Calculated properties

With PBEsol, we obtain for MgV2O5 (space group Cmcm) a volume of 12.6 Å^3/atom.

With PBEsol, we obtain for MgCd₂ZnSe₄ (space group Amm2) a volume of 26.1 Å^3/atom.

With HSE06, we obtain for Na2LiRhH6 (space group P-3m1) (+1.6% biaxial strain in the (0001) plane) a volume of 12.0 Å^3/atom.

With MACE-MPA-0 (machine-learned potential), we obtain for BaSrHgSb₂ (space group Cmc2₁) a volume of 35.9 Å^3/atom.

Calculations on HgCd3STe3 (space group R3m) with r²SCAN+D4 yield a volume of 32.3 Å^3/atom.

With rigid-ion Morse (force field), we obtain for Mg₂TiO₄ (magnesium orthotitanate) (space group P3̄m1) a volume of 11.8 Å^3/atom.

With rVV10, we obtain for TaWSSe₃ (space group P3m1) a volume of 21.4 Å^3/atom.

With optB86b-vdW, we obtain for Sn₅Si₂C (space group P3m1) a volume of 26.5 Å^3/atom.